Compound & Space group & System & Theory & Result & measured \\
\hline
TaNb2Te & P4/nmm & spin-orbit: if heavy & Eliashberg theory (on r2SCAN's linear response, with PBEsol's spin-orbit correction) & superconducting T_c within the isotropic approximation to Eliashberg theory 6.3 K; r2SCAN superconducting critical temperature from the anisotropic Eliashberg equations with any spin–orbit coupling (SOC) correction applied 7.6 K; electron-phonon coupling strength 0.91; logarithmic moment ω_log of the Eliashberg spectral function at the r2SCAN level, after any spin-orbit correction 11.4 meV; electronic heat capacity coefficient calculated with r2SCAN, after any correction for spin-orbit interaction 16.15 mJ/(mol K²); clean-limit London penetration depth (r2SCAN, with any spin-orbit correction) 85 nm & - \\
KVO3 & Pbcm & - & r2SCAN+rVV10 & net magnetization 0.0 μB/atom & - \\
La3AlO5 & P4/mmm & - & r2SCAN & K_0 160 GPa & - \\
NaAlSn4Ge & P1 & temperature: 300 & Boltzmann equation in r2SCAN+rVV10 & BTE-calculated mean phonon thermal conductivity κ_ph at 300 K using the r²SCAN functional 2.18 W/(m·K); 300 K lattice thermal conductivity (LTC) in the lowest-κ direction from r2SCAN Boltzmann transport calculations 1.81 W/(m·K); κ_L anisotropy (max/min) at 300 K from the r²SCAN phonon BTE 1.35; mean relative phonon linewidth at 300 K (BTE, r2SCAN) 2.54 %; r2SCAN BTE coherent share of κ_lat at 300 K 3.21 % & - \\
hafnium(IV) oxide & Pbcn & - & HSE06 & calculated band gap 6.4 eV & HfO2 (phase not stated): band gap = 5.8 eV \\
Th2CBr2 & R-3m & - & r2SCAN+rVV10 & crystal density 8.10 g/cm3; energy above the lowest-energy combination of other phases -89 meV/atom; cohesion energy 6.07 eV atom⁻¹; N(E_F) 0.22 per eV per atom & - \\
Pt7I8Br6 & Cmce & - & r2SCAN & Young's modulus 7 GPa & - \\
Cu24MgAl7S32 & Cm & - & r2SCAN, for the best-conducting or the mean polarisation & E_pl of the lowest plasmon mode (best-conducting or average polarization) 2.00 eV & - \\
HfZrSi2 & Amm2 & - & r2SCAN & crystal density 7.85 g/cm3; energy above the lowest-energy combination of other phases 3 meV/atom; cohesion energy 6.28 eV atom⁻¹; N(E_F) 0.23 per eV per atom & - \\
ThHf2O6 & C2/m & - & PBE0, of the electrons alone, at long wavelengths & birefringence Δn 0.062; refractive index 1.943 & - \\
Hf2CN & Fd-3m & spin-orbit: if heavy & the bands' velocities (r2SCAN, with PBEsol's spin-orbit correction) & plasma frequency (r2SCAN, with any SOC correction) 6.63 eV & - \\
zinc tin diarsenide & P-42c & (110) surface plane & r2SCAN+rVV10 & surface energy γ 0.8 J/m^2 & - \\
Te5Se & P2/c & - & r2SCAN & net magnetization 0.0 μB/atom & - \\
NbAlB4 & P6/mmm & spin-orbit: if heavy & anisotropic Eliashberg theory in r2SCAN & r2SCAN superconducting critical temperature from the anisotropic Eliashberg equations with any spin–orbit coupling (SOC) correction applied 0.0 K & - \\
Mg2FeSbO6 & R3 & - & r2SCAN+U & net magnetization 0.0 μB/atom & - \\
BaCuO2(O2) & P-1 & - & Boltzmann equation in r2SCAN+U & proportion of κ_lat due to intermode phonon tunnelling at 300 K (Boltzmann transport, r²SCAN+U) 7.87 %; mean relative phonon linewidth at 300 K (BTE, r2SCAN+U) 3.90 % & - \\